Calculated properties

Q: What does HSE06 ΔSCF on r2SCAN+rVV10 geometries give for a Hf atom (bonded to 3 N and 5 C, and to 2 O of the surface) of intact adsorbed HfCp(NMe2)3 on clean (001) face of HfO$_{2}$ in the monoclinic phase (adsorbate coverage of 0.95 per nm²) (remark: its lab check passed, but had no case like this; the surface is metastable, as it has a lower form; partly dissociated, with a bond stretched by over 18%; its calibration, in a metal, may not carry over; a bond of the surface opens; less sure for a transition metal in a compound)?
A: The core-level Hf 4f7/2 binding energy (from the vacuum level of the adsorbate-free surface, calibrated to one measured line) is 21.30 eV.